{"compound": "W(110) (clean surface)", "system": "reaction WF6 → WF5* + F* at a full inhibitor layer of acetic acid (bound by AcOH → C2H3O2* + ½ H2; 7.4 per nm²), less one molecule per cell,, 1.48 nm² cell, gas at 10 Pa", "method": "transition-state theory on rev-vdW-DF2//r²SCAN+rVV10", "remark": "not checked against measurements; from a constrained structure, not a true saddle; the inhibitors move aside, over an unknown barrier; with estimated vibrations", "log10(k_rev/s⁻¹) at 400 °C": 2.7}
{"compound": "Cu(111) (clean surface)", "system": "reaction HfCp(NMe2)3 → Hf(C5H5)(NMe2)2* + NMe2* (HfCp(NMe2)3 = (cyclopentadienyl)tris(dimethylamido)hafnium) at a full inhibitor layer of (dimethylamino)dimethyl(octyl)silane (bound by SiMe2(nOct)(NMe2) → SiC12H28N* + ½ H2; 1.3 per nm²), 1.48 nm² cell", "method": "r²SCAN+rVV10", "remark": "not checked against measurements; an unconfirmed saddle", "saddle-point energy relative to the isolated reactants [eV]": 1.74, "activation barrier from the adsorbed state [eV]": 2.51, "change in transition-state energy on inhibition, inhibited minus uninhibited, most favourable site on each surface [eV]": 2.51}
{"compound": "Ru(0001) (clean surface)", "system": "tricarbonyl(trimethylenemethane)ruthenium adsorbed on a full inhibitor layer of phenol (bound by phenol → C6H5O* + ½ H2; 2.5 per nm²), less one molecule per cell,, 1.57 nm² cell", "method": "r²SCAN+rVV10", "d(C_ads–Ru_surf), shortest [Å]": 1.95, "precursor Ru height relative to the top of the undisturbed layer (highest heavy atom) [Å]": 0.1, "net Bader charge on the adsorbed molecule [e]": -1.42}
{"compound": "amorphous SiO₂ surface bearing 4.1 OH groups per nm²", "system": "reaction Si(OH)(OtBu)3 → C12H27O4Si* + H* (by O-H scission; Si(OH)(OtBu)3 = tris(tert-butoxy)(hydroxy)silane) at a full inhibitor layer of (dimethylamino)trimethylsilane (bound by SiMe3(NMe2) + H* → SiC3H9* + C2H7N; 2.8 per nm²), less one molecule per cell,, 1.45 nm² cell, gas at 10 Pa", "method": "transition-state theory on HSE06-D3(BJ)//r²SCAN+rVV10", "remark": "not checked against measurements; one patch of a glass that a learned potential made; the slab has a lower form; with estimated vibrations", "log10[k(250 °C)/s⁻¹] for the adsorbed precursor state reacting": -4.7}
{"compound": "amorphous Si₃N₄, surface groups: 4.3 NH₂/nm² + 4.3 NH/nm²", "system": "reaction [C6H5O]* + HfCl4 → Cl* + [C6H5O]HfCl3 at a full inhibitor layer of phenol (bound by phenol → C6H5O* + H*; 1.7 per nm²), 1.16 nm² cell, gas at 10 Pa", "method": "transition-state theory on ωB97M-V//r²SCAN+rVV10", "remark": "not checked against measurements; its edge-sharing tetrahedra may be unusually reactive; one patch of a glass that a learned potential made; the slab has a lower form; with estimated vibrations", "log10[k(250 °C)/s⁻¹] for the adsorbed precursor state reacting": -7.4}
{"compound": "clean TiN(100) surface", "system": "reaction RuCpEt(CO)2 → Ru(C5H5)(CO)2* + Et* (RuCpEt(CO)2 = dicarbonyl(cyclopentadienyl)(ethyl)ruthenium), 1.16 nm² cell", "method": "RPBE//r²SCAN+rVV10", "remark": "not checked against measurements", "energy of the adsorbed products relative to the separated reactants, with surface annealing [eV]": -0.09}
{"compound": "amorphous HfO2 with 6.7 F per nm²", "system": "reaction Ru(dmbd)(CO)3 → Ru(dmbd)(CO)2* + CO (Ru(dmbd)(CO)3 = tricarbonyl(2,3-dimethylbutadiene)ruthenium), 1.19 nm² cell, gas at 10 Pa", "method": "transition-state theory on rev-vdW-DF2//r²SCAN+rVV10", "remark": "this method missed its lab check on sticking probabilities; one patch of a glass that a learned potential made; the slab has a lower form", "Arrhenius parameter Ea for the rate constant from the adsorbed state at 250 °C [eV]": 1.31, "log10[k(250 °C)/s⁻¹] for the adsorbed precursor state reacting": 0.6, "log10(k_rev/s⁻¹) at 250 °C": 10.2, "log10 of the reactive sticking probability at 250 °C": -10.6}
{"compound": "distorted bare cubic TaN(100) surface", "system": "(cyclopentadienyl)tris(dimethylamido)hafnium adsorbed, 1.54 nm² cell, gas at 10 Pa", "method": "transition-state theory on optB88-vdW//r²SCAN+rVV10", "remark": "not checked against measurements; a structure isn't fully relaxed; includes a rearrangement of the surface; its electronic state is in doubt; the ideal slab's distortion is peculiar to this cell", "log10 of the equilibrium fractional coverage by the intact molecule at 250 °C, ignoring reactions": 0.0}
{"compound": "hydroxylated rutile SnO₂(110), with 4.7 terminal OH and 4.7 bridging OH per nm²", "system": "reaction Ru(tmm)(CO)3 → Ru(tmm)(CO)2* + CO (Ru(tmm)(CO)3 = tricarbonyl(trimethylenemethane)ruthenium), 1.29 nm² cell", "method": "optB88-vdW//r²SCAN+rVV10", "remark": "not checked against measurements; sensitive to the slab's thickness", "reaction energy from the separated reactants to the adsorbed products [eV]": 0.42, "reaction energy from the separated reactants to the separated products [eV]": 0.68, "E_des of the gaseous product [eV]": 0.26}
{"compound": "SiC (4H polytype, (0001) surface, one H bound to each top Si)", "system": "methoxo(methyl)bis(methylcyclopentadienyl)hafnium adsorbed, 0.98 nm² cell", "method": "ωB97M-V//r²SCAN+rVV10", "remark": "not checked against measurements; on the hexagonally stacked one of this polytype's two terraces", "non-dissociative adsorption energy (negative if bound) [eV]": -0.78}
{"compound": "wurtzite-structure (B4) CoO(0001) with 5.7 bridging OH per nm², standing in for the native oxide of cobalt", "system": "reaction O-H* + MoO2Br2 → O-MoO2Br* + HBr, 1.40 nm² cell", "method": "r²SCAN+rVV10", "remark": "not checked against measurements; other bonds change too", "reaction energy from the separated reactants to the separated products [eV]": -1.23}
{"compound": "amorphous Al₂O₃ surface bearing 7.2 OH groups per nm²", "system": "reaction O-[C3H9Si]* + MoO2(acac)2 → O-MoO(acac)2(O[C3H9Si])* (MoO2(acac)2 = bis(acetylacetonato)dioxomolybdenum) at a full inhibitor layer of (dimethylamino)trimethylsilane (bound by SiMe3(NMe2) + H* → SiC3H9* + C2H7N; 2.7 per nm²), less one molecule per cell,, 1.11 nm² cell, gas at 10 Pa", "method": "transition-state theory on HSE06-D3(BJ)//r²SCAN+rVV10", "remark": "not checked against measurements; an unconfirmed saddle; crowded by its periodic images; one patch of a glass that a learned potential made; the slab has a lower form; with estimated vibrations", "log₁₀ of the net reaction rate per surface site (s⁻¹) at 150 °C, side reactions ignored": -21.7, "log₁₀ of the net reaction rate per surface site (s⁻¹) at 250 °C, side reactions ignored": -16.4, "log₁₀ of the net reaction rate per surface site (s⁻¹) at 350 °C, side reactions ignored": -14.3}
{"compound": "bare Mo(110)", "system": "MoO2Cl2 adsorbed on a full inhibitor layer of octylphosphonic acid (bound by OctPO3H2 → PC8H18O3* + ½ H2; 5.9 per nm²), 1.54 nm² cell", "method": "r²SCAN+rVV10", "remark": "not checked against measurements", "non-dissociative adsorption energy (negative if bound) [eV]": -0.60}